Calculated properties

According to HSE06, the neutral Sn vacancy in Ag2SnBiTe4 [P2/m, #10] (supercell size: 32 atoms, reference: pure elements) (remark: doubtful: it includes the strain energy of another functional's geometry) has a formation energy E_f of 1.51 eV.

According to HSE06, the neutral Zn vacancy in YZrZn [Cmcm, #63] (supercell size: 36 atoms, reference: pure elements) (remark: doubtful: it includes the strain energy of another functional's geometry) has a formation energy E_f of 1.50 eV.